PBE+U predicts that orthorhombic LiNiRhO4 in Imma has a largest spin moment on one atom of 1.580 μB.
PBE predicts that a sheet of NiBrI (using the NiClI cell parameters) has a largest spin moment on one atom of 1.290 μB.